At the DFT-HSE06 level, Si on Ga's site next to Ti on Ga's site in beta-Ga2O3 (C2/m) (charge +1, spin 1/2, on the Ga site with 4 O at a mean 1.84 Å and the Ga site with 6 O at a mean 2.00 Å, about Cs symmetry, nucleus: Ti with 6 O at 1.96 to 2.14 Å, part of the defect and with the most spin) (remark: transition-metal guests' couplings missed their lab check; much of the isotropic part may be the PAW potential's error; the orbital term is left out, and may be large) shows a principal ⁴⁷Ti hyperfine value (smallest in size) of 16.0 MHz, a principal ⁴⁷Ti hyperfine value (middle in size) of 28.1 MHz, a principal ⁴⁷Ti hyperfine value (largest in size) of 74.2 MHz and a core-polarization part of the isotropic ⁴⁷Ti hyperfine coupling of 61.0 MHz.